formula  space group  system  method  remark  result
Ti2N  P42/mnm  dissolved Cd, rich limits set by the pure elements or spontaneous vacancies, ignoring other compounds  PBEsol on r²SCAN geometries  the same calculation in r2SCAN missed its lab check; this route is in doubt  equilibrium activation energy of diffusion by Ti vacancies, from its most stable site (Ti-rich) 5.50 eV; equilibrium activation energy of diffusion by Ti vacancies, from its most stable site (N-rich) 3.29 eV
pentatitanium trisilicide (Ti5Si3)  P63/mcm  K impurity, rich limits set by the pure elements or spontaneous vacancies, ignoring other compounds  optB86b-vdW on r²SCAN geometries  the same calculation in r2SCAN missed its lab check  equilibrium activation energy of diffusion by Ti vacancies, from its most stable site (Ti-rich) 5.16 eV; equilibrium activation energy of diffusion by Ti vacancies, from its most stable site (Si-rich) 3.92 eV
titanium monosilicide (TiSi)  Pnma  Cu impurity, rich limits set by the pure elements or spontaneous vacancies, ignoring other compounds  optB86b-vdW on r²SCAN geometries  the same calculation in r2SCAN missed its lab check  equilibrium activation energy of diffusion by Ti vacancies, from its most stable site (Ti-rich) 9.23 eV; equilibrium activation energy of diffusion by Ti vacancies, from its most stable site (Si-rich) 4.59 eV
titanium diboride (TiB2)  P6/mmm  Ir impurity, rich limits set by the pure elements or spontaneous vacancies, ignoring other compounds  r2SCAN  this method missed its lab check; may not be converged with the cell's size; this route is in doubt  equilibrium activation energy of diffusion by Ti vacancies, from its most stable site (Ti-rich) 10.59 eV; equilibrium activation energy of diffusion by Ti vacancies, from its most stable site (B-rich) 6.51 eV